Calculated properties

PBEsol+DMFT predicts that CaTi2Ir3 [P4/mmm] has a calculated bandgap energy of 0.00 eV.

HSE06 predicts that Br2Cl4Cs2Sn [I4/mmm, #139] has a ρ of 3.583 g cm⁻³, an average nearest-neighbor distance of 2.792 angstrom, a lattice constant a of 7.727 angstrom, a length of lattice vector c of 10.65 angstrom and an average of the 6 shortest interatomic distances from the Sn site of 2.504 angstrom.

Tersoff (force field) predicts that BeO [P42/mnm] (+4.5% biaxial strain in the (110) plane) has a strain energy per atom of 35.49 meV per atom and a half-trace of the in-plane stress tensor (compression negative) of 14.39 GPa.

r2SCAN+SOC predicts that Ba2Br5 [Ibam, #72] (biaxially strained by -2.25% in the (001) plane) has a mean density of states in a window of roughly ±0.4 eV centred on EF of 0.252 states/eV per atom.

PBEsol predicts that RuRhNiAl3 [P4mm] has a bulk modulus B of 199 GPa.

LDA predicts that V3PdN [Pm-3m] has a lowest zone-center optical phonon frequency (negative if imaginary) of 167.1 cm^-1.

r2SCAN gives AgIn3IrTi3 [P-6, #174] an E_form of -0.38 eV atom⁻¹.

TM predicts that Al9Co2Sr [P6/mmm, #191] has a mean atomic volume of 17.1 Å3/atom.

r2SCAN gives Ag2BaGaGe [I-4m2, #119] a mean atomic volume of 23.9 Å3/atom.

MACE-MPA-0 (machine-learned potential) predicts that PdY3Zn2 [P4/mmm, #123] has an E_form of -0.55 eV atom⁻¹.

DD-r2SCANH gives Li2CdSiSe3Te [Cm] a calculated bandgap energy of 2.85 eV.

SevenNet-0 (machine-learned potential) gives Pb3TeO4I2 [Amm2] a bulk modulus B of 32 GPa.

HSE06 predicts that ScZrAg4Ga2 [P-6m2] (on the lattice of ScZrPd4Ga2) has a mean density of states in a window of roughly ±0.2 eV centred on EF of 0.313 states/eV per atom.

r2SCAN-L gives Al3Cr [I4/mmm, #139] a mean atomic volume of 14.3 Å3/atom.

r2SCAN gives MoW5 [P4/mmm, #123] a mean density of states in a window of roughly ±0.2 eV centred on EF of 0.439 states/eV per atom.

PBEsol predicts that dihafnium selenide [P6_3/mmc, #194] has an e-ph resistivity at 300 K (I ∥ ab) of 43.11 micro-ohm cm, a c-axis electron-phonon resistivity at 300 K of 130.5 micro-ohm cm, a λ of 0.264 and an electron mean free path (EMFP) at 300 K of 5.246 nm.